reaction Ni(EtCp)2* → Ni(EtCp)* + (EtCp)* on Ni/Si-terminated NiSi(010) (axes b < a < c); harmonic transition-state theory on optB88-vdW//rev-vdW-DF2 (remark: the same calculation in rev-vdW-DF2 missed its lab check on barriers; DFT didn't follow the whole path); log10(kf/s⁻¹) at 200 °C: 0.0; log10(kf/s⁻¹) at 300 °C: 2.3; log10(kf/s⁻¹) at 400 °C: 3.9; log₁₀(k_−1/s⁻¹), reverse step, per site with θ = 1 for each reacting adsorbate, T = 300 °C: -16.3; log10 of the probability of reaction per surface impingement from the gas at 300 °C: 0.0
a-InGaO (In:Ga = 1:2), Ga atom (bonded to 5 O; 3.89 Å from the defect) at interstitial H (charge -1; as H on metal; nearest metals Ga at 1.5 Å, In at 2.7 Å, Ga at 2.8 Å, Ga at 3.5 Å and Ga at 3.6 Å); DFT (r2SCAN) (remark: not checked against measurements; a learned potential made the glass; usually not the lowest form at this charge; includes a lasting rearrangement of the glass; without the cell's charged background, about 0.2 eV higher per unit of positive charge; with the core hole its sign may differ); initial-state Ga 1s core-level shift (CLS) from the mean Ga binding energy in the defect-free film: 0.01 eV; Ga 1s binding energy shift in the initial-state approximation, relative to the same atom without the defect: -0.02 eV
bare Mo(110), band of the antisymmetric C-H stretch of CH2 bonded to C and three Mo (one mode per cell) at the reacting site before the step Et* + H* → C2H6 (earlier: C2H6 dissociates at a bond to H), 1.1 nm² cell; DFT (PBEsol) (remark: not checked against measurements); IR intensity per cell with the field normal to the surface: 0.0 km/mol
the reaction SiICH3* → CH3* + SiI* on Mo/Si-terminated tetragonal MoSi2(110); optB88-vdW//rev-vdW-DF2 (remark: the same calculation in rev-vdW-DF2 missed its lab check); activation energy from the adsorbed reactant: 1.76 eV
Ru2Al3 (I4/mmm), Ag on Ru's site, rich limits set by the pure elements or spontaneous vacancies, ignoring other compounds; optB86b-vdW on r2SCAN geometries (remark: not checked against measurements); dissolution energy of Ag from bulk Ag (Ru-rich): 1.41 eV; dissolution energy of Ag from bulk Ag (Al-rich): -0.27 eV
antipolar o-ZrO2 (Pbca) with 6.25% of cation sites occupied by Si and 6.25% by Ti, stress-free, one quasi-random Zr28Si2Ti2O64 cell; r2SCAN+rVV10; average AIM (Bader) charge of Si: 3.28 e; average AIM (Bader) charge of Zr: 2.69 e; average AIM (Bader) charge of Ti: 2.34 e; average AIM (Bader) charge of O: -1.35 e
the product complex of the gas-phase protolysis V(N(CH3)2)4 + N2H4 → V(N(CH3)2)3(NH2NH) + HN(CH3)2, doublet; ωB97X-D3(BJ); V–N distance (bond broken in the reaction): 4.09 Å; bond order (Mayer) of the V–N bond broken on going from reactants to products: 0.00; H–N distance (bond broken in the reaction): 2.27 Å; bond order (Mayer) of the H–N bond broken on going from reactants to products: 0.03; d(V–N) for the bond formed by the reaction: 1.92 Å; Mayer bond index of the V-N bond that the reaction creates: 1.29
the reaction HI* → H* + I* on Ru/Si-terminated CsCl-type RuSi(110) precovered with 5.1 I per nm², 0.97 nm² cell; r2SCAN+rVV10//rev-vdW-DF2 (remark: the same calculation in rev-vdW-DF2 missed its lab check on clean surfaces' barriers; the clean surface's value is doubtful); ΔETS relative to the clean surface (gas-phase reference for both): 0.35 eV
CH3 on the hfac-covered Rh(211) surface (1.7 hfac nm⁻²), 1.78 nm² cell, hfac: hexafluoroacetylacetonate; optB88-vdW//rev-vdW-DF2 (remark: the same calculation in rev-vdW-DF2 missed its lab check on clean surfaces; the layer has a lower arrangement that the search missed; the search may have missed a lower arrangement of the layer; the clean surface's cell may differ in width); change in adsorption energy relative to the clean surface (positive = weaker binding): -0.08 eV
HfO2:(Mg,Nb) in the polar Pca2₁ phase, on 3.12% and 6.25% of cation sites respectively, stress-free, one quasi-random Hf29Nb2MgO64 cell, uniform polarization reversal through the tetragonal structure; r2SCAN+rVV10 (remark: this method missed its lab check; real films switch at far lower fields); intrinsic switching field from the maximum slope of the energy path, forward: 15.3 MV/cm; intrinsic coercive field from the maximum slope of the switching path, backward: 17.1 MV/cm
an adatom of Ni on free-standing monolayer WS2 (2H) under 2% biaxial tension; hybrid DFT (HSE06) (remark: such values missed their lab check); (+/0) defect level above the top of the valence band: 0.71 eV; (+/0) defect level below the bottom of the conduction band: 1.17 eV; CTL (+1/0) w.r.t. vacuum: -5.32 eV
alpha-quartz SiO2 (P3221), S on O's site next to Sn on Si's site, charge -1, spin 1/2, about C1 symmetry, nucleus: Si with 4 O at 1.57 to 1.63 Å, 3.37 Å from the atom with the most spin; hybrid DFT (HSE06) (remark: the isotropic part lacks core polarization); ²⁹Si Fermi contact term: -9.04 MHz; silicon-29 dipolar hyperfine coupling constant (A∥ − A_iso)/2: -0.49 MHz
a-InGaO (In:Ga = 1:1), O atom (bonded to 1 In and 2 Ga at 1.86 to 2.20 Å), defect-free, quenched sample 6; DFT (r2SCAN) (remark: such values missed their lab check; a learned potential made the glass); C_Q(¹⁷O): 4.49 MHz; asymmetry ηQ of the quadrupole coupling tensor: 0.47
rhombohedral LaAlO3 (R-3c, no. 167), Sc substituting for Al (Sc_{Al}), charge 0; DFT (r2SCAN); average Bader charge of 6 O atoms 2.0 Å from the defect center: -1.47 e; average Bader charge of 8 La atoms 3.3 Å from the defect center: 2.14 e; average Bader charge of 6 Al atoms 3.8 Å from the defect center: 2.52 e; q_Bader(O) for one atom 4.4 Å from the defect center: -1.55 e
saddle point for H migration into the Si-terminated (021) surface of ZrSi2, axes c < a < b, 1.6 H atoms/nm², between its most stable site on the surface and that up to 2.58 Å deep; rev-vdW-DF2; maximum host-atom displacement: 0.28 Å; host strain energy E_strain: 0.19 eV
Mo2C (Pbcn, no. 60), O in an interstitial position (O_{i}), under 1 bar each of H2O and H2, if no compound forms; r2SCAN+rVV10 on rescaled r2SCAN geometries (remark: not checked against measurements; the lowest interstitial has a host atom off its site, which may take a high barrier to reach; in the undisturbed crystal it would dissolve less, bind to vacancies more strongly and perhaps move faster); log₁₀ ceq (dissolved O atoms per host atom, T = 100 °C): -26.4; log₁₀ ceq (dissolved O atoms per host atom, T = 400 °C): -15.7; log₁₀ ceq (dissolved O atoms per host atom, T = 800 °C): -10.5